According to HSE06 + spin-orbit coupling, holes in BaAl2P2 in P21/c has a Seebeck coefficient at 600 K and a carrier concentration of 1e+18 cm⁻³ of 650 μV K⁻¹, a Seebeck coefficient at 600 K and a carrier concentration of 1e+19 cm⁻³ of 452 μV K⁻¹, a Seebeck coefficient at 600 K and a carrier concentration of 1e+20 cm⁻³ of 255 μV K⁻¹ and a Seebeck coefficient at 600 K and a carrier concentration of 1e+21 cm⁻³ of 75 μV K⁻¹.